Zn2Au2Ba (space group I4/mmm) by SOGGA → ΔH_f -0.42 eV per atom
BaTi2N3 (space group Immm) by MACE-MPA-0 (machine-learned potential) → ΔH_f -1.37 eV per atom
Sc2SrBaSe6 (space group Cm) by DFT (PBEsol) → ΔH_f -1.61 eV per atom
ZnCd4STe4 (space group R3m) by DFT (PBEsol) → ΔH_f -0.41 eV per atom
ZrAuAgLi2S4 (space group I222) by TM → ΔH_f -0.92 eV per atom
GaPt2CaSr (space group Imm2) by r2SCAN+SOC → ΔH_f -0.93 eV per atom
Al2SiGeTe6 (space group Cm) by DFT-LDA → ΔH_f -0.26 eV per atom
Y3Te2Se (space group P-3m1) by PET-OMat-S (machine-learned potential) → ΔH_f -1.47 eV per atom
GaInCu2Se4 (space group I-4) by DFT (PBEsol) → ΔH_f -0.43 eV per atom
Cd3ZnSeTe3 (space group R3m) by optB88-vdW → ΔH_f -0.47 eV per atom
In4Al2NP5 (space group Pm) by MS-B86bl → ΔH_f -0.23 eV per atom
ScSeH (space group P-6m2) by MS2 → ΔH_f -1.39 eV per atom
Ga5AlSb6 (space group P3m1) by r2SCAN+rVV10 → ΔH_f -0.21 eV per atom
AlGa4P5 (space group I-4m2) by AM05 → ΔH_f -0.43 eV per atom
Sn2PbSi5 (space group Cm) by vdW-DF3-opt2 → ΔH_f 0.21 eV per atom
KNaCdSnS4 (space group I-4) by r2SCAN meta-GGA → ΔH_f -1.02 eV per atom
Au3Pt2Sr (space group P6/mmm) by DFT-LDA (remark: doubtful: it includes the strain energy of another functional's geometry) → ΔH_f -0.41 eV per atom
In3AsSb2 (space group P63mc) by r2SCAN+SOC (remark: doubtful: it includes the strain energy of another functional's geometry) → ΔH_f -0.26 eV per atom
CdSn3Te4 (space group P4/mmm) by r2SCAN meta-GGA → ΔH_f -0.29 eV per atom
Ca2Ag3Sn (space group R-3m) by HSE06 hybrid DFT (remark: doubtful: it includes the strain energy of another functional's geometry) → ΔH_f -0.34 eV per atom
BT2 (space group Pmmn) by BEEF-vdW → ΔH_f -3.19 eV per atom
CdZn4S4Te (space group R3m) by AM05 (remark: doubtful: it includes the strain energy of another functional's geometry) → ΔH_f -0.57 eV per atom
Zr4ZnSiC2 (space group P-6m2) by SevenNet-0 (machine-learned potential) → ΔH_f -0.70 eV per atom
Ru3Mo (space group P63/mmc) by HSE06 hybrid DFT (remark: doubtful: it includes the strain energy of another functional's geometry) → ΔH_f -0.06 eV per atom